First-principles data

crystal & symmetry & system & theory & density [g/cm³] & cohesive energy [eV/atom] & states at Fermi level [per eV per atom] \\
\hline
BaThSb & I4/mmm & - & r²SCAN+rVV10 & 7.49 & 4.69 & 0.766 \\
ZrMgAs$_{2}$H & #1 & treated as non-magnetic & DFT-r2SCAN & 5.13 & 3.71 & 0.037 \\